Calculated properties

We ran PBEsol on tetragonal In$_2$AlGaSe$_4$ [No. 121] (at the lattice parameters of In$_2$AlGaTe$_4$) and found that its lowest optical-branch frequency at the BZ center (negative for an imaginary mode) is -41.23 cm⁻¹.

We ran r²SCAN on tetragonal Ca$_3$W$_2$As$_6$ [No. 139] and found that its lowest optical-branch frequency at the BZ center (negative for an imaginary mode) is -136.7 cm⁻¹.

When orthorhombic ordered Mg$_{0.25}$Hg$_{0.75}$O [No. 63] is calculated with MACE-MPA-0 (machine-learned potential) (remark: doubtful: it relaxed to a cell whose proportions differ from the given one's by over 8%), the lowest optical-branch frequency at the BZ center (negative for an imaginary mode) is 20.70 cm⁻¹.

When monoclinic InCl$_2$Br [No. 12] (strained +3% in shear between [010] and [001]) is calculated with PET-OMat-S+D3(BJ) (machine-learned potential), the lowest optical-branch frequency at the BZ center (negative for an imaginary mode) is 52.98 cm⁻¹.

When orthorhombic Li$_2$HgGeS$_2$Te$_2$ [No. 42] is calculated with HSE06, the lowest optical-branch frequency at the BZ center (negative for an imaginary mode) is 14.33 cm⁻¹.

When triclinic TiAgF$_6$ [No. 2] is calculated with PBEsol, the lowest optical-branch frequency at the BZ center (negative for an imaginary mode) is 71.31 cm⁻¹.

We ran HISS on orthorhombic BiCuO$_4$ [No. 65] (-1% (001) biaxial strain) (remark: doubtful: it relaxed to a cell whose proportions differ from the given one's by over 8%) and found that its lowest optical-branch frequency at the BZ center (negative for an imaginary mode) is -439.9 cm⁻¹.

We ran r²SCAN on rhombohedral In$_2$Al$_5$As$_4$Bi$_3$ [No. 160] (-1.6% uniaxial strain parallel to [1-100]) and found that its lowest optical-branch frequency at the BZ center (negative for an imaginary mode) is 17.03 cm⁻¹.